| Crystal | Case | Functional | Remark | Formation energy at the electrode's Fermi level against hcp Y and hcp Hf [eV] |
|---|---|---|---|---|
| Y_Hf in a stack of (010)-oriented m-HfO2 between (001)-oriented TiN electrodes with an O excess of 3.7 nm⁻² | z = 2.8 Å from the electrode's outer plane, interface 1, 6 O coordination, 9.4×10¹³ cm⁻² | LAK | one site in one model; not checked against measurements | -0.28 |